DFT results

Sr₃Pd₄Zn₂ (space group C2/m) was studied in r²SCAN, where its width of hyperbolic range equals 0.00 eV and its mean interband ε2 from 800 to 2500 nm equals 28.
Within r2SCAN+rVV10, C₁₀H₆Cl₄GaNSe₂ (space group P1̄) is found to have a calculated band gap of 1.24 eV.